First-principles data

Formula & Space group & System & Functional & Remark & Result \\
\hline
a-SiO$_2$ surface at a coverage of 4.1 Si-CH$_3$ nm⁻² & - & etch step (*O)2Si(CH3)2 + HF(g) → (*O)SiF(CH3)2 + *OH (HF breaking the Si-O back bond), cleavage of the 1.65 Å bond of the Si initially coordinated by O at 1.64 and 1.65 Å and C at 1.84 and 1.85 Å, cell area 1.45 nm² & r2SCAN+rVV10 & may include the release of crowding strain; one patch of a glass that a learned potential made; one site of one small amorphous model; charges from the smooth valence density & total Bader charge of the atoms that came from the gas (with the products adsorbed) -0.19 e \\
gaseous GeH2(NMe2)⁺ & - & singlet, cation of: (dimethylamido)dihydridogermanium & ωB97X-D3(BJ) & - & Hirshfeld charge on the Ge atom 0.69 e; Hirshfeld charge on each lone H on the central Ge 0.03 e; Hirshfeld charge on the dimethylamido ligand 0.25 e \\
SiH$_3$CH$_3$(ads) → SiH$_2$CH$_3$(ads) + H(ads) on Ni-terminated δ-Ni$_2$Si(100) (axes b < a < c) & - & - & RPBE//rev-vdW-DF2 & it probably has a faster way to split & activation barrier from the adsorbed reactant 0.17 eV; energy of the transition state relative to the gas-phase reactant -0.87 eV \\
Mn at the coincidence interface of Ru(0001) with β-Si3N4(0001) & - & one solute atom per 1.58 nm², matched at 25:3 surface cells, rotated by 30°, Si3N4 strained by 2.6% and 2.6% & RPBE & the same calculation in r2SCAN missed its lab check; an idealized interface, with no sites tried inside the Si3N4 & Rice-Wang change in the work of separation per solute atom (negative if embrittling) (solute on the Ru fracture surface) 0.19 eV \\
amorphous InGaZnO4 (cooled at 3 K/ps) & - & O atom (bonded to 2 Ga and 1 Zn; 2.69 Å from the defect) at interstitial H (charge -1; as a hydroxyl; nearest metals Ga at 2.4 Å, Zn at 2.5 Å, Zn at 2.6 Å, In at 2.7 Å and In at 2.8 Å) & r2SCAN & such values missed their lab check; a learned potential made the glass; metals trap two of the electrons, and in HSE06 such forms are almost never as stable as charge +1; includes a lasting rearrangement of the glass & quadrupole coupling C_Q of ¹⁷O 5.42 MHz; field-gradient asymmetry η 0.77 \\
fluorinated wurtzite ZnO(10-10), with 11.9 F per nm² & - & reaction Zn* + F* + H2(g) → ZnH* + HF(g) at a top Zn atom (originally bonded to 4 F and 1 O), 1.34 nm² cell & HSE06-D3(BJ)//r2SCAN+rVV10 & not checked against measurements; a state may be metastable; the surface is metastable, as it has a lower form & reaction energy of the ligand's uptake 0.91 eV \\
wurtzite AlN co-doped with Mg (8.33% of cation sites) and Si (8.33% of cation sites) & - & (0001)-oriented film at +1% biaxial strain, single Al$_{40}$Mg$_4$Si$_4$N$_{48}$ special quasirandom structure, monodomain & r2SCAN & the same calculation in r2SCAN+rVV10 missed its lab check & piezoelectric constant d33,f of a clamped film (along its normal) 4.88 pm/V \\
rutile SnO2 & P42/mnm & Y on Sn's site, in its lowest form at each charge & DD-r2SCAN & not checked against measurements & transition level above valence band (+1/0) 0.95 eV; pressure coefficient of the transition level's height above the valence band (+1/0) -3 meV/GPa; pressure coefficient of the transition level's depth below the conduction band (+1/0) 56 meV/GPa \\
amorphous oxide with a metal composition of In:Ga:Zn = 10:1:1 & - & O atom (bonded to 4 In at 2.14 to 2.34 Å), defect-free, melt-quenched sample 3 & HSE06 on r2SCAN geometries & such values missed their lab check; a learned potential made the glass & quadrupole coupling C_Q of ¹⁷O 1.91 MHz \\
AsGa & - & C interstitial defect, net charge 0, S = 1 spin state, roughly Cs-symmetric & PBEsol on HSE06 geometries & - & net spin on all the As atoms 0.98 electrons; net spin on all the C atoms 0.69 electrons; net spin on all the Ga atoms 0.33 electrons \\
gas-phase dissociative electron attachment e⁻ + AlH2(nBu) → AlH(nBu)⁻ + H & - & - & CCSD(T)//ωB97X-D3(BJ) & not checked against measurements & thermochemical threshold energy at 0 K 2.57 eV \\
HBr on Si-terminated C54-TiSi$_2$(111) & - & - & r2SCAN+rVV10//rev-vdW-DF2 & the same calculation in rev-vdW-DF2 missed its lab check on binding energies & harmonic free energy of adsorption at 10 Pa (200 °C) 0.75 eV; harmonic free energy of adsorption at 10 Pa (300 °C) 0.95 eV; harmonic free energy of adsorption at 10 Pa (400 °C) 1.15 eV \\
reaction Ti(N(CH3)2)2Cp(NH)* → Ti(N(CH3)2)2CpN* + H* on N/Ti-terminated TiN(100) & - & - & rev-vdW-DF2 & - & N-H distance in the transition state (breaking bond) 1.45 Å; magnitude of the transition state's imaginary frequency (rigid slab) 1242 cm-1; net Bader charge on the adsorbate in the transition state -0.75 e; zero-point correction to the forward barrier -0.08 eV \\
monoclinic HfO2 & P21/c & F on O's site next to interstitial H, on the O site with 3 Hf neighbours at a mean 2.08 Å, net spin 0 μB at charge +2 and 1 μB at charge +1 & HSE06 & one charge is never the lowest (negative U); the pair isn't bound at some charges; such values missed their lab check & relaxation energy (charge +2, from the geometry of charge +1) 1.02 eV; Huang Rhys factor (charge +2, from the geometry of charge +1) 25; effective phonon energy (charge +2, along the +2/+1 configuration coordinate) 33 meV; effective phonon energy (charge +1, along the +2/+1 configuration coordinate) 29 meV \\
gaseous Al(CH3)F2 & - & - & PBE0-D3(BJ) & - & Al-C distance (centre to ligand) 1.924 Å; Al-F distance (centre to ligand) 1.644 Å; intrinsic atomic orbital charge on the central Al 1.58 e; Bader charge on the central Al 2.46 e \\
GaN in the flat-layer P6_3/mmc-type hexagonal structure (planarity imposed), 33.3% of cation sites occupied by La & - & in-plane lattice fixed to that of wurtzite (0001) at +1% biaxial strain, one Ga$_{32}$La$_{16}$N$_{48}$ special quasirandom structure & HSE06 on r2SCAN+rVV10 geometries & not checked against measurements & energy relative to the wurtzite film 285.5 meV per formula unit \\
the aqueous cleavage of the Si-N bond of Si(NH2)3-NHSi(CH3)3 (a cluster model of SiCN) by acid hydrolysis with H3O⁺ & - & 3 further explicit waters, etchant at 1 mol/L, associative path & PBE0-D3(BJ)/SMD//B3LYP-D4 & this method missed its lab check; probably overstates the barrier, as another protonated group would leave first; ωB97M-V's Si-N barriers are far below those from measured etch rates & Gibbs energy barrier at 25 °C (largest rise from the reactants or any minimum reached first) 49.0 kJ/mol; log10 of the Eyring rate per bond in s⁻¹ (25 °C, 1 mol/L of etchant) 4.2 \\
Al$_3$N$_4$Y & Cm, No. 8 & Al-site Fe, chemically ordered alloy, 2a site, 4 N neighbors, mean bond length 1.96 Å & r2SCAN with HSE06 band edges & such peaks were too low in GaN; this method missed its lab check on levels & emission peak if radiative (hole capture at charge -1) 1.69 eV \\
Mg–Nb pair (neutral atoms, isolated) & - & in the lowest electronic state located & scalar-relativistic r2SCAN & - & energy of the next electron configuration found above the lowest (2.6 Å apart) 0.04 eV \\
TaSi2 & P6222 & Co migration by the interstitial mechanism & r2SCAN & - & magnetic moment of Co (at the transition state) 0.8 μB; relaxation volume (at the transition state) 14.4 Å³; shortest Co-Si distance (at the transition state) 2.06 Å; shortest Co-Ta distance (at the transition state) 2.47 Å \\
ZrO$_2$ (polar orthorhombic, Pca2_1) co-doped with Y on 6.25% and Ge on 3.12% of cation sites, with charge-compensating vacancies on 1.56% of the O sublattice & - & zero external stress, one Zr$_{29}$Y$_2$GeO$_{63}$ SQS supercell, one domain, index 1 for the long axis and 3 for the polar axis, pointing along P relative to fluorite & HSE06 & not checked against measurements & elastic constant C44 72 GPa; elastic constant C55 62 GPa; elastic constant C66 99 GPa \\
RhAl & Pm-3m & W on Rh's site at the antiphase boundary on (110), with a shift of 1/2[1-11], after sliding sideways from the ideal structure & RPBE on r2SCAN geometries & not checked against measurements; the reference site may not be converged; the guest's magnetic state differs between sites & segregation energy (on the site nearest the fault plane, negative if bound) 0.055 eV \\
4H-CSi & - & Si-site In, Wyckoff 2b site, 4-fold coordinated by C, mean neighbour distance 1.89 Å & HSE06 & a lower state may be missing; not checked against measurements & highest stable charge 0.00 e; lowest stable charge -1 e \\
formation of Mo((CH$_3$)$_3$CN)* and (CH$_3$)$_3$CN* from Mo((CH$_3$)$_3$CN)2* on the Mo(110) slab & - & - & harmonic transition-state theory on r2SCAN+rVV10//rev-vdW-DF2 & the same calculation in rev-vdW-DF2 missed its lab check on barriers; a bond is so stretched that an adsorbate may be little more than its pieces; a ligand is bound by another atom than usual; the saddle is mainly another motion than the bond's breaking & log10 of the backward rate constant in s⁻¹ (300 °C, per site at unit coverages) 5.5 \\
clean NiSi(010) surface (indexed in Pnma with b as the shortest axis) & - & F atom (in F5Mo; bonded to Mo; one of 2 alike) of reacted MoF6 (split into F4Mo (on Ni and Si) and 2 × F (on Si)), coverage 0.89 × 10¹⁴ cm⁻² & PBEsol ΔSCF on r2SCAN+rVV10 geometries & its lab check passed, but had no case like this; the thin slab distorts; the surface is metastable, as it has a lower form; other products may be lower & core-level F 1s binding energy (from the Fermi level, calibrated to one measured line) 683.70 eV \\
sapphire (Al$_2$O$_3$) & - & Al-site Ge neighboring a vacant Al site, charge +1, spin 3/2, about C3 symmetry, nucleus: Al with 6 O at 1.79 to 2.04 Å, 1.94 Å from the atom with the most spin, mean of 3 alike & HSE06 & a state with opposed spins is lower; the ground state is unsure; the sign means little, as η is near 1 & quadrupole coupling eQVzz/h of ²⁷Al 2.91 MHz; field-gradient asymmetry η 0.96 \\
TiO$_2$:Si (rutile, 1 Si_Ti in 8 f.u.) & - & C2/m phase, (001) film, biaxial strain of 0% & r2SCAN+rVV10 & not checked against measurements & share of O in the valence band edge 0.98; share of Ti in the conduction band edge 0.92; share of O in the conduction band edge 0.07 \\
amorphous Ga-Zn oxide (Ga:Zn = 1:1) & - & Zn atom (bonded to 4 O; 2.41 Å from the defect) at interstitial H (charge -1; as H on metal; nearest metals Ga at 1.6 Å, Zn at 2.4 Å, Ga at 3.0 Å, Ga at 3.2 Å and Zn at 3.3 Å) & HSE06 on r2SCAN geometries & such values missed their lab check; a learned potential made the glass; usually not the lowest form at this charge & quadrupole coupling C_Q of ⁶⁷Zn 23.1 MHz \\
lanthanum-doped wurtzite Al$_{0.75}$Sc$_{0.25}$N (16.7% of cation sites) & - & (0001) epitaxial film, -3% biaxial strain, alloy modeled by one Al$_{28}$Sc$_{12}$La$_8$N$_{48}$ SQS & r2SCAN+rVV10 & - & density 4.308 g/cm³; effective polar phonon frequency (perpendicular to c) 487 cm-1; effective polar phonon frequency (along c) 446 cm-1 \\
Si & - & S interstitial defect, minimum-energy geometry along the jump path & r2SCAN & this method missed its lab check & lowest principal value of the elastic dipole (positive if it expands the crystal) (charge 0) 3.7 eV; middle principal value of the elastic dipole (positive if it expands the crystal) (charge 0) 5.6 eV; highest principal value of the elastic dipole (positive if it expands the crystal) (charge 0) 24.7 eV \\
gaseous Ir(O)H2 & - & name: dihydridooxoiridium & PBE0-D3(BJ)//ωB97X-D3(BJ) & not checked against measurements & vertical ionization energy 9.68 eV; adiabatic ionization energy 9.04 eV; vertical electron affinity 1.87 eV; adiabatic electron affinity 2.06 eV; anion vertical detachment energy 2.24 eV \\
H_i near the Al$_2$O$_3$/4H-SiC(0001) interface & - & 4.8 Å into the 4H-SiC from interface 2, the C face, (000-1), of 4H-SiC against Al2O3, bonded to 1 C + 1 Si at charge +1, bonded to 3 Si at charge -1 & HSE06 & one site in one model; a metastable level; this method missed its lab check & transition level above valence band of 4H-SiC (+1/0) 2.37 eV; transition level below conduction band of 4H-SiC (+1/0) 0.77 eV; transition level above valence band of amorphous Al2O3 (+1/0) 4.91 eV; transition level below conduction band of amorphous Al2O3 (+1/0) 0.52 eV; transition level above valence band of 4H-SiC (0/-1) 1.19 eV; transition level below conduction band of 4H-SiC (0/-1) 1.95 eV \\